First-principles data

Sn3GeO8 (space group P-4m2, #115), at 2.5 GPa by HSE12s (remark: without LO-TO splitting) → ω_max(Γ) 840 cm^-1